DFT results

[r²SCAN+rVV10] Ce2BiN(0 0 1) in #129: surface formation energy = 0.5 J m-2
[r2SCAN] mercury(II) tellurite(-1 1 1) in #2: surface formation energy = 0.3 J m-2
[r2SCAN] Ca2ZnAsN(2 1 1) in #123: surface formation energy = 0.9 J m-2
[r2SCAN] ThFe4Co(20-21) in #187: surface formation energy = 2.0 J m-2
[r2SCAN] TbNi2P2(1 1 6) in #139, spin polarization neglected: surface formation energy = 1.3 J m-2
[r2SCAN] ZrVW(1 1 0) in #74: surface formation energy = 2.6 J m-2
[r2SCAN] dolomite-type BaSn(BO3)2(0001): surface formation energy = 0.9 J m-2
[r2SCAN] HfZr in P-6m2, (20-23) surface: surface formation energy = 1.9 J m-2
[r2SCAN] LiBe4P3(0001) in #166 (remark: may be polar): surface formation energy = 1.2 J m-2
[r2SCAN] BaSr3Hf4O12(2 0 1) in #123: surface formation energy = 1.4 J m-2
[r2SCAN] Lu3Pt4(4-3-11) in #148: surface formation energy = 1.4 J m-2
[r2SCAN] spinel magnesium orthogermanate(1 0 0): surface formation energy = 1.7 J m-2